Formula & Symmetry & Case & Theory & Remark & Result \\
\hline
VSn$_2$PtS$_8$ & No. 8 & 2D form, 1 layer & MACE-MPA-0 (machine-learned potential) & doubtful: it includes the strain energy of another functional's geometry & enthalpy of formation -0.42 eV atom⁻¹ \\
Co$_4$GaSe$_8$(001) & No. 216 & 10.0 Å film & HSEsol & - & DOS near E$_F$ (about ±0.2 eV) 0.252 states/eV per atom \\
YbMgGe & No. 62 & - & MS-PBEl & - & DOS near E$_F$ (about ±0.4 eV) 0.132 states/eV per atom \\
yttrium selenide fluoride (YSeF) & No. 187 & - & HSE06 & - & calculated largest spacing between adjacent energy levels near the Fermi level 2.370 eV; calculated HOMO-LUMO gap 2.370 eV \\
SrCaZnPAs & Cmc21 & - & HSE06 & - & calculated largest spacing between adjacent energy levels near the Fermi level 1.446 eV; calculated HOMO-LUMO gap 1.446 eV \\
Mn3Cr5Fe3Si5 & R3m & - & PBEsol & doubtful & V/N 11.0 A^3/atom \\
In$_8$N$_3$As$_5$ & No. 25 & selenium-on-arsenic substitution (site 1 of 3), 1 in 10 & r2SCAN & - & energy of substitution -0.78 eV \\
Ba$_8$AuIn$_2$(001) & No. 12 & 22.7 Å film & HSE06 & doubtful: it includes the strain energy of another functional's geometry & γ$_{surf}$ 0.41 J/m2 \\
Ti$_4$CrC$_2$N$_3$ & No. 160 & - & r2SCAN & - & DOS near E$_F$ (about ±0.4 eV) 0.269 states/eV per atom; spin polarisation of the electronic states near the Fermi level -16.94 %; largest local spin magnetic moment μ$_{spin}$ 2.415 μB \\
Ni5In & Cmmm & (100) surface, 3.6 Å film & r2SCAN & doubtful & work function φ 4.61 eV \\
Ti$_3$Nb$_2$CN$_4$ & No. 12 & hafnium-on-titanium substitution (next to 2 C and 4 N), 16.7% Hf & r2SCAN & doubtful: the cells may differ in a second way, such as a distortion that only some of them made, so their differences needn't come from the stated change & DOS near E$_F$ (about ±0.4 eV) 0.335 states/eV per atom \\
HfTiTe$_2$ & No. 189 & - & LDA & doubtful: it includes the strain energy of another functional's geometry & energy of mixing ΔE$_{mix}$ (reference states: TiTe and HfTe, both in space group P$\bar{6}$m2) 19.97 meV/atom \\
ZrZnGa$_2$ & No. 123 & neutral zinc vacancy, 32-atom cell, from the pure elements & PET-OMat-S (machine-learned potential) & - & formation enthalpy 0.77 eV \\
silicon diarsenide (SiAs$_2$) & - & neutral silicon vacancy (site 1 of 2) in a sheet, 48-atom cell, As-rich & HSE06 & - & formation enthalpy 2.39 eV \\
Sb$_2$Se$_2$Te & No. 160 & chlorine-on-tellurium substitution, 1 in 7 & r²SCAN+D3(BJ) & - & a-axis lattice constant 4.139 Å; cell length c 29.38 Å; doped-site bond distance d$_{avg}$, averaged over the 3 nearest neighbours 2.974 Å; relative change in volume per atom 0.678 % \\
SrAgO$_2$ & No. 123 & - & HSE06 & - & Debye characteristic temperature from elastic data 380.4 K \\
PdNi(001) & No. 12 & 4.3 Å film & MEAM (force field) & - & γ$_{surf}$ 1.77 J/m2 \\
BaIrO3 & P63mc & - & r2SCAN & - & DOS near E$_F$ (about ±0.2 eV) 0.492 states/eV per atom \\
AgCu$_5$(010) & No. 38 & 7.9 Å film & MACE-MPA-0 (machine-learned potential) & - & γ$_{surf}$ 1.19 J/m2 \\
LiCd$_2$GaSe$_2$S$_2$ & No. 42 & - & r2SCAN & - & V/N 24.4 A^3/atom \\
KPtO6I & P312 & (11-20) surface, 5.2 Å film & r²SCAN+D3(BJ)-ATM & - & ionization potential 6.27 eV \\
La$_2$Au$_3$Zn$_4$Ga & No. 115 & aluminum-on-zinc substitution (site 1 of 3), 1 in 16 & r2SCAN & - & a-axis lattice constant 4.338 Å; cell length c 10.87 Å; doped-site bond distance d$_{avg}$, averaged over the 4 nearest neighbours 2.579 Å; relative change in volume per atom 0.088 % \\
Ti4Ru5Ga & P4/mmm & (110) surface, 4.3 Å film & HSE06 & - & work function φ 4.51 eV \\
AgCu$_7$ & No. 10 & neutral silver vacancy, 32-atom cell & HSE06 & - & DOS near E$_F$ (about ±0.4 eV) 0.220 states/eV per atom \\
MnRuCoSi & F-43m & (110) surface, 6.1 Å film & r2SCAN & - & DOS near E$_F$ (about ±0.2 eV) 0.623 states/eV per atom; spin polarisation of the electronic states near the Fermi level 21.17 %; largest local spin magnetic moment μ$_{spin}$ 3.682 μB \\
KCd$_2$F$_5$(100) & No. 71 & 3.5 Å film & PBEsol & - & calculated bandgap 3.64 eV \\
Co5RuNi6Cu3 & P31m & - & HSE06 & doubtful & enthalpy of formation -0.05 eV atom⁻¹ \\
Ru3Pt2Ni & P3m1 & (11-20) surface, 6.8 Å film & PBEsol & - & average nearest-neighbor distance 2.508 Å; extent of the slab's atomic coordinates along the surface normal 5.427 Å; min. internuclear distance 2.371 Å \\
copper aluminum selenide (CuAlSe$_2$) & No. 84 & (101) face, 8.3 Å film & PBEsol+D3(BJ) & - & EA 3.74 eV \\
Sc$_4$Co$_6$InGa & No. 164 & - & HSE06 & doubtful: it relaxed to a cell whose proportions differ from the given one's by over 8% & calculated bandgap 0.00 eV \\
NiCr$_2$TiO$_6$ & No. 146 & neutral oxygen vacancy (site 2 of 2), 40-atom cell, from the pure elements & PBEsol & doubtful: the run may have ended in a false, metastable or unconverged electronic or spin state & formation enthalpy 4.76 eV \\
Ti$_2$IrSi$_2$ & No. 127 & - & SevenNet-0 (machine-learned potential) & - & elastic stiffness c44 53.84 GPa; Poisson's ratio (Hill) 0.368; isotropic aggregate V$_P$ 5.307 km s⁻¹; transverse elastic wave velocity in the polycrystal 2.423 km s⁻¹; Debye characteristic temperature from elastic data 331.4 K \\